Calculated properties

gas-phase reaction MoOI4 → MoOI3 + I by PBE0-D3(BJ) => Mo-I distance to the leaving ligand in the reactant 2.753 Å, total Wiberg-Mayer bond order to the leaving ligand 0.64, relaxed force constant of the bond that breaks 109 N/m, Bader charge on the leaving ligand in the reactant -0.17 e, electronic dissociation energy to unrelaxed fragments 154 kJ/mol
gas-phase reaction MoF5I → MoF5 + I by PBE0-D3(BJ) => Mo-I distance to the leaving ligand in the reactant 2.618 Å, total Wiberg-Mayer bond order to the leaving ligand 1.16, relaxed force constant of the bond that breaks 178 N/m, Bader charge on the leaving ligand in the reactant -0.20 e, electronic dissociation energy to unrelaxed fragments 198 kJ/mol